crystal & case & method & remark & result \\
\hline
Mn at the (10-11)[1-210] symmetric tilt grain boundary in hcp Ru & substituting for Ru, 7.6 solute atoms per nm² & r2SCAN + Landauer transport & this method missed its lab check on pure metals' clean boundaries; the functionals differ widely on the added resistance; what a magnetic solute adds depends strongly on the functional; the functionals differ on the solute's moment; may not be converged & specific resistance of one spin channel alone (spin up) 0.772 fΩ m²; specific resistance of one spin channel alone (spin down) 1.23 fΩ m² \\
In-Ga-O in the amorphous phase (In:Ga at. ratio 3:1) & O atom (bonded to 3 In; to 4 In without the defect; 3.11 Å from the defect) at an O vacancy holding one H (charge -1; as H on metal; the missing O was bonded to 3 In and 1 Ga; nearest metals In at 2.1 Å, Ga at 2.2 Å, In at 2.5 Å, In at 2.7 Å and In at 3.7 Å) & HSE06 on r2SCAN geometries & such values missed their lab check; a learned potential made the glass; it may ionize in a larger cell; metals trap two of the electrons, and in HSE06 such forms are almost never as stable as charge +1 & quadrupole coupling C_Q of ¹⁷O 4.58 MHz \\
pair of neutral Ca and Cr atoms in vacuum & state: lowest found, energy reference: free atoms & scalar-relativistic PBE0 & not checked against measurements & interaction energy (1.8 Å apart) 3.380 eV; interaction energy (2 Å apart) 2.113 eV; interaction energy (2.2 Å apart) 1.134 eV; interaction energy (2.4 Å apart) 0.356 eV; interaction energy (2.6 Å apart) -0.114 eV \\
SiH2(NMe2)2 adsorbed on hydroxylated anatase TiO2(001), with 4.7 terminal OH per nm² & molecularly adsorbed at 0.78 per nm² & rev-vdW-DF2//r2SCAN+rVV10 & not checked against measurements; the real surface's reconstruction is left out & adsorption energy (negative if bound) -1.01 eV \\